{"formula": "trigonal NiAuSn₂", "sg": "P3̄m1, no. 164", "xc": "DFT-PBEsol", "energy of formation [eV/atom]": -0.3}
{"formula": "rhombohedral YPdZn₄", "sg": "R3m, no. 160", "xc": "MACE-MPA-0 (machine-learned potential)", "energy of formation [eV/atom]": -0.4}
{"formula": "CsPbBr3", "sg": "I4/mcm", "xc": "DFT-PBEsol", "energy of formation [eV/atom]": -1.4}
{"formula": "monoclinic TiSnS₃Se", "sg": "Cm, no. 8", "xc": "optB88-vdW", "remark": "doubtful: it includes the strain energy of another functional's geometry", "energy of formation [eV/atom]": -0.9}